| Crystal | System | Functional | Remark | Result |
|---|---|---|---|---|
| beta-gallium sesquioxide | substitutional C impurity at the O site neighboring a H interstitial defect (C_O–Hᵢ), charge +1, on the O site with 3 Ga at 1.84 to 1.94 Å, atom: Ga with 5 O at 1.95 to 2.23 Å and 1 C at 1.98 Å, 2.0 Å from the defect | PBEsol ΔSCF on r2SCAN geometries | such values missed their lab check, which had only other elements | core-level Ga 2p binding-energy shift (relative to the same site in the perfect crystal) -0.15 eV; core-level Ga 2p binding-energy shift (relative to the mean over Ga's sites in the perfect crystal) -0.22 eV |
| gaseous RhCp(CO)(NCMe)⁺ | cation of: (acetonitrile)(carbonyl)(cyclopentadienyl)rhodium | ωB97M-V//ωB97X-D3(BJ) | - | ground-state spin multiplicity 2 |